Compound, Symmetry, Theory, Remark, avg. Fermi velocity vF [10⁵ m/s]
Al2 Cu1 Ir1, P4/mmm, PBEsol, doubtful, 6.835
B2 ScRu, -, PBEsol, doubtful, 5.147